First-principles data

Compound & Symmetry & Case & Functional & Result \\
\hline
Y$_{x}$La$_{1-x}$CoO$_{3}$ (x = 0.5) & Pnma & random solid solution & r2SCAN+U & mean abs. μ$_{spin}$ in Co spheres 2.90 μ_B; mean abs. μ$_{spin}$ in O spheres 0.06 μ_B \\
NiW$_{x}$Mo$_{1-x}$O$_{4}$ (x = 0.75) & P2/c & random solid solution & r2SCAN+U & mean abs. μ$_{spin}$ in Ni spheres 1.70 μ_B \\
Ni$_{0.75}$Co$_{2.25}$B & Pnma & random solid solution & r2SCAN & mean abs. μ$_{spin}$ in Co spheres 1.54 μ_B; mean abs. μ$_{spin}$ in Ni spheres 0.36 μ_B; mean abs. μ$_{spin}$ in B spheres 0.08 μ_B \\
Mn$_{x}$In$_{1-x}$Pd$_{3}$ (x = 0.25) & I4/mmm & random solid solution & r2SCAN & mean abs. μ$_{spin}$ in Mn spheres 4.24 μ_B \\
Mn$_{2.5}$Zr$_{2.5}$Si$_{3}$ & P6$_{3}$/mcm & random solid solution & r2SCAN & mean abs. μ$_{spin}$ in Mn spheres 3.40 μ_B; mean abs. μ$_{spin}$ in Zr spheres 0.10 μ_B; mean abs. μ$_{spin}$ in Si spheres 0.08 μ_B \\
Pb$_{x}$Mn$_{1-x}$Se (x = 0.75) & Fm$\bar{3}$m & random solid solution & r2SCAN+rVV10 & mean abs. μ$_{spin}$ in Mn spheres 4.44 μ_B \\
(V$_{x}$Ga$_{1-x}$)$_{2}$O$_{3}$ (x = 0.75) & C2/c & random solid solution & r2SCAN+U & mean abs. μ$_{spin}$ in V spheres 1.47 μ_B \\
Hf$_{x}$Mo$_{1-x}$S$_{2}$ (x = 0.762) & P$\bar{3}$m1 & random solid solution & r2SCAN+rVV10 & mean abs. μ$_{spin}$ in Mo spheres 0.72 μ_B \\
V$_{x}$Ir$_{1-x}$O$_{2}$ (x = 0.25) & P4$_{2}$/mnm & random solid solution & r2SCAN+U & mean abs. μ$_{spin}$ in Ir spheres 0.08 μ_B; mean abs. μ$_{spin}$ in V spheres 1.00 μ_B \\
CoPt0.75Sn0.25F6 & R-3 & random alloy & r2SCAN+U & mean abs. μ$_{spin}$ in Co spheres 2.64 μ_B \\
TiV$_{3}$O$_{7}$ & P1 & random solid solution & r2SCAN+U & mean abs. μ$_{spin}$ in Ti spheres 0.07 μ_B; mean abs. μ$_{spin}$ in V spheres 1.29 μ_B \\
ZrFe$_{x}$Co$_{1-x}$Si (x = 0.75) & Pnma & random solid solution & r2SCAN & mean abs. μ$_{spin}$ in Zr spheres 0.07 μ_B; mean abs. μ$_{spin}$ in Fe spheres 2.38 μ_B; mean abs. μ$_{spin}$ in Co spheres 0.70 μ_B \\
LaV0.375Y0.625O3 & Pnma & random alloy & r2SCAN+U & mean abs. μ$_{spin}$ in V spheres 1.52 μ_B \\
Gd$_{x}$Ca$_{1-x}$TiO$_{3}$ (x = 0.75) & Pnma & random solid solution & r2SCAN+U & mean abs. μ$_{spin}$ in Gd spheres 6.83 μ_B; mean abs. μ$_{spin}$ in Ti spheres 0.50 μ_B \\
La$_{3}$Ir$_{0.875}$Ta$_{0.125}$O$_{7}$ & Cmcm & random solid solution & r2SCAN & mean abs. μ$_{spin}$ in Ir spheres 0.79 μ_B; mean abs. μ$_{spin}$ in O spheres 0.07 μ_B \\
LaRhCoGe$_{2}$ & I4/mmm & random solid solution & r2SCAN & mean abs. μ$_{spin}$ in Co spheres 1.24 μ_B; mean abs. μ$_{spin}$ in Rh spheres 0.07 μ_B \\